DFT results

| formula | case | functional | remark | IE_ad [eV] |
|---|---|---|---|---|
| gaseous MnCl(CO)4 | name: tetracarbonylchloromanganese | r2SCAN-D4//ωB97X-D3(BJ) | not checked against measurements; this method's vertical and adiabatic electronic energies are in an impossible order, so at least one is poor | 9.10 |